{"compound": "aqueous [Ru(C₂H₈N₂)₂(H₂O)₂]³⁺ ion", "system": "octahedral, doublet, ligand bound by 4 amine N; ligand, in any protonation state: ethylenediamine", "method": "B3LYP-D4/C-PCM with no outer waters", "shortest bond length from Ru to the ligand's amine N [Å]": 2.075, "longest bond length from Ru to the ligand's amine N [Å]": 2.123, "Ru–OH2 bond length [angstrom]": 2.095}